DFT results

Task: estimate the DFT (r2SCAN) result for ordered ZnS0.6Se0.4 [R3m, No. 160] (uniaxial strain ∥ [0001]: -1.5%).
Answer: hole mass (harmonic mean over directions) 0.422 m_e, energy relative to the unstrained cell 1.838 meV/atom and uniaxial stress, positive in tension -1.786 GPa

Q: What does r2SCAN+D4 give for C6H18AlCl3N2 [Pnma, No. 62] (remark: doubtful)?
A: The hole mass (harmonic mean over directions) is 3.103 m_e.

Task: estimate the r2SCAN+D3(BJ) result for C3H9IPb [P21/m, No. 11] (remark: doubtful).
Answer: hole mass (harmonic mean over directions) 2.600 m_e

Task: estimate the mBEEF result for Pb4GeSe5 [I4, No. 79].
Answer: hole mass (harmonic mean over directions) 0.219 m_e

Q: What does DFT (PBEsol) give for In2NbVO8 [P2, No. 3] (remark: doubtful)?
A: The hole mass (harmonic mean over directions) is 1.264 m_e.

Q: What does optB88-vdW give for CsRbBr2I4 [R-3m]?
A: The hole mass (harmonic mean over directions) is 1.876 m_e.

Q: What does r2SCAN+D3(BJ) give for C9H5F3MoO3 [P1, No. 1] (P = 2 GPa) (remark: doubtful)?
A: The hole mass (harmonic mean over directions) is 7.818 m_e.

Task: estimate the DFT (PBEsol) result for FrKLaAgCl6 [F-43m, No. 216].
Answer: hole mass (harmonic mean over directions) 0.824 m_e and median energy of the optical transitions 8.219 eV

Task: estimate the DFT (r2SCAN) result for gallium niobate [C2/m, No. 12] (uniaxial strain ∥ [100]: +1.5%) (remark: doubtful).
Answer: hole mass (harmonic mean over directions) 2.423 m_e

Task: estimate the hybrid DFT (HSE06) result for AuTaBr6 [R-3, No. 148] (P = 8 GPa) (remark: doubtful).
Answer: hole mass (harmonic mean over directions) 0.500 m_e

Task: estimate the EV93 result for RbCdCl2Br [P4/mmm, No. 123] (uniaxial strain ∥ [001]: +2%) (remark: doubtful).
Answer: hole mass (harmonic mean over directions) 0.667 m_e

Q: What does PBEsol+D3 give for chalcopyrite magnesium germanium phosphide ((001) biaxial strain, ε = +2%)?
A: The hole mass (harmonic mean over directions) is 0.267 m_e, the energy relative to the unstrained cell is 3.299 meV/atom and the mean in-plane stress, positive in tension is 1.212 GPa.

Task: estimate the mBJ result for Ac2SH4 [R-3m, No. 166].
Answer: hole mass (harmonic mean over directions) 0.621 m_e

Task: estimate the OFR2 result for sulfur [P3221, No. 154] (P = 1 GPa).
Answer: hole mass (harmonic mean over directions) 1.606 m_e

Task: estimate the DFT (r2SCAN) result for Y2PdZnO6 [R-3, No. 148].
Answer: hole mass (harmonic mean over directions) 1.740 m_e

Q: What does DFT (PBEsol) give for ordered Mg0.5Hg0.25Zn0.25Se0.75S0.25 [Cm, No. 8]?
A: The hole mass (harmonic mean over directions) is 0.307 m_e.